formula  symmetry  case  method  remark  result
bare ZrN(100) surface  -  ordered monolayer of the phosphonic acid C18H39O3P (R-PO(OH)2 → RPO3H* + ½ H2, R = octadecyl), 4.77 molecules/nm², 1 per cell  BEEF-vdW on rev-vdW-DF2 geometries  not checked against measurements  ΔE<sub>rxn</sub> per molecule (vs uncoated surface + gas, negative if favourable) -4.76 eV; work function of the surface without the monolayer 2.71 eV
the reaction MoO2(acac)2* → MoO2(acac)* + acac* on Mo(321) precovered with 5.4 CH3 per nm²  -  1.67 nm² cell, acac: acetylacetonate  optB88-vdW//rev-vdW-DF2  the same calculation in rev-vdW-DF2 missed its lab check on clean surfaces' barriers; the layer rearranges into a higher form than its reference, and a lower one may exist; the barrier may be far too high, as the path may not begin at the reactant's lowest pose; the search may have missed a lower arrangement of the layer; DFT didn't follow the whole path  reaction barrier measured from the adsorbed reactant 1.25 eV
amorphous mixed oxide of indium, gallium and zinc in the atomic proportions 1:4:1  -  O atom (bonded to 1 In, 2 Ga and 1 Zn; 3.84 Å from the defect) at an O vacancy with one H 2.5 Å away (charge +1; as H on metal; the missing O was bonded to 3 Ga; the metals nearest to the vacant site are Ga at 1.8 Å, Ga at 2.2 Å, Ga at 2.3 Å, Zn at 2.8 Å and Ga at 3.1 Å)  HSE06 on r²SCAN geometries  such values missed their lab check; a learned potential made the glass  electric quadrupole coupling constant C_Q of the O-17 nucleus -2.49 MHz
hydroxylated β-Ga<sub>2</sub>O<sub>3</sub>(010) at a terminal OH coverage of 5.8 nm⁻² and a bridging OH coverage of 5.8 nm⁻²  -  C atom (in C11H25HfN3; bonded to 3 H and N; C-N 1.47 Å) of reacted HfCp(NMe2)3 (turned into C11H25HfN3 (with H2 from the slab, on O)), adsorbed at a surface density of 0.73 × 10¹⁴ per cm²  r²SCAN+rVV10  other products may be lower  bonded C–H distance 1.09 Å; perpendicular height above the outermost heavy atom of the adsorbate-free substrate 3.5 Å
amorphous In-Zn-O with In:Zn = 1:2  -  In atom (bonded to 6 O at 2.06 to 2.40 Å), non-defective cell, melt-quench realization 5  DFT-r2SCAN  such values missed their lab check, which had only other elements; a learned potential made the glass  C_Q(¹¹⁵In) -95 MHz; electric-field-gradient (EFG) asymmetry η 0.72
intermediate in the aqueous cleavage of the Ge-Ge bond of GeH(GeH3)2-GeH3 (a cluster model of germanium) by OH⁻ with N(CH3)4⁺  -  3 further explicit waters, etchant at 1 mol/L, its parts already together, direct path with no adduct; at this point: with the bond broken and a new group on the center  B3LYP-D4/C-PCM  -  distance between the central Ge and the leaving Ge 4.376 Å; d(Ge–O) of the new bond 1.846 Å; angle between the newly formed bond and the leaving-group bond 45 °
F/NH-terminated β-Si<sub>3</sub>N<sub>4</sub>(0001) (6.0 F/nm², 6.0 NH/nm²)  -  ligand transfer F* + AlCl(CH3)2 → Cl* + AlF(CH3)2, which hands Cl to a top Si atom (originally bonded to 3 N and 1 F), simulation cell with a 1.50 nm² cross-section parallel to the surface  r²SCAN+rVV10  -  difference in zero-point energy between the transition state and the adsorbed state (TS minus adsorbed) -0.01 eV; ZPE(TS) − ZPE(separated reactants) 0.03 eV; zero-point vibrational energy correction to the adsorption energy before reaction 0.04 eV; difference in zero-point vibrational energy between the separated products and the separated reactants -0.02 eV
w-AlN  -  Zn-Zn pair (ZnAl–ZnAl), most favourable atomic arrangement for each defect charge  DD-r²SCAN  not checked against measurements  E(0/1-) - E<sub>VBM</sub> 1.22 eV; dε(0/-1)/dP, referenced to the VBM -5 meV/GPa; pressure coefficient of the (0/-1) transition level relative to the conduction band, as depth below the CBM 49 meV/GPa
HfO<sub>4</sub>Si  No. 141  F-Y pair (FO–YHf), charge -1, spin 1/2, about Cs symmetry, nucleus: O with 1 Si at 1.64 Å and 2 Hf at 2.12 to 2.18 Å, 2.88 Å from the atom with the most spin  DFT-HSE06  this charge is never the stable one  isotropic part of the ¹⁷O hyperfine tensor -65.7 MHz; electron–nuclear dipolar coupling constant T for ¹⁷O (A∥ = A<sub>iso</sub> + 2T) -7.56 MHz; ¹⁷O quadrupole coupling constant -2.69 MHz; EFG asymmetry (V<sub>xx</sub> − V<sub>yy</sub>)/V<sub>zz</sub> 0.76; ∫(ρ↑ − ρ↓) dV over the atom's Voronoi cell 0.068 electrons; integrated s spin density inside the atomic PAW sphere 0.007 electrons
reaction Ni(CH2CHCH2)(Cp)* → Ni(CH2CHCH)(Cp)* + H* on Ni/Si-terminated NiSi(111) precovered with 5.2 Cl per nm²  -  1.16 nm² of surface per periodic cell  RPBE//rev-vdW-DF2  the layer rearranges into a higher form than its reference, and a lower one may exist; the search may have missed a lower arrangement of the layer; the barrier may be too low, as DFT didn't follow the whole path; it binds differently on the clean surface  ΔΔE_TS (covered − clean, each vs. gas phase) 0.86 eV
Si(100)-(2×1), with one H on each dimer atom  -  etch step (*Si)2(*SiH)SiF + HF(g) + H2O(g) → (*Si)2SiF2 + *SiH2 + H2O(g) (HF breaking the Si-Si dimer bond, with H2O as the proton's relay), 1.18 nm² cell  transition-state theory on rev-vdW-DF2//r²SCAN+rVV10  r2SCAN+rVV10 missed its lab check on barriers  log10 of the rate constant (s⁻¹) from the adsorbed state at 25 °C -6.4; log10 of the rate constant (s⁻¹) from the adsorbed state at 250 °C 1.2
ZrB2  P6/mmm  Sn migration by the vacancy mechanism, on Zr's site, paired with a vacancy of Zr  PBEsol on r²SCAN geometries  not checked against measurements; activation energies built on it missed their lab check  E<sub>m</sub> in the (001) plane 5.30 eV; upper bound on the barrier to 3D long-range migration, E<sub>m</sub> 8.80 eV; energy of the highest solute–vacancy exchange transition state above the lowest-energy solute–vacancy pair 0.83 eV